Computed values

DFT-r2SCAN gives a-InGaZnO4 (cooled at 270 K/ps) with interstitial Cl (charge -1, as a chloride ion, with Cl bonded to Zn at 2.27 Å, Zn at 2.31 Å, Zn at 2.80 Å) (remark: a learned potential made the glass) a harmonic frequency of the defect's highest localized mode with the host clamped of 302 cm⁻¹ and a q_Bader of that Cl of -0.66 e.